PET-OMat-S (machine-learned potential) gives TaTiSi₂ (Cmmm) (under biaxial strain of -1% in the (001) plane) an elastic strain energy of 1.755 meV per atom and an average in-plane normal stress (+ tensile, − compressive) of -1.911 GPa.
PET-MAD-S 1.6+D3(BJ) (machine-learned potential) predicts that Pb2HfTiO6 (I4/m) (+1.6% biaxial strain in the (001) plane) has an elastic strain energy of 5.917 meV per atom and an average in-plane normal stress (+ tensile, − compressive) of 4.506 GPa.